tetragonal Pd6GaAs (space group P4/mmm, no. 123)
functional: DFT (r2SCAN)
As NQCC (absolute value): 4.29 MHz
highest-frequency As NQR line: 2.14 MHz

triclinic NaNpSn2Cl8 (space group P-1, no. 2)
functional: r2SCAN+rVV10
Np spin moment magnitude (with SOC): 3.55 Bohr magnetons
net spin moment with SOC: 3.88 μB per formula unit

monoclinic Na2DyHoTe4 (space group P2/m, no. 10)
functional: r2SCAN+rVV10
remark: 4f levels left out
E_above_hull: 0.0 meV atom⁻¹
density: 5.95 g/cm³
ΔHf (incl. SOC): -1.550 eV/atom

tetragonal sodium zinc antimonide (NaZnSb) (space group P4/nmm, no. 129)
functional: hybrid DFT (HSE06)
calculated bandgap energy: 0.08 eV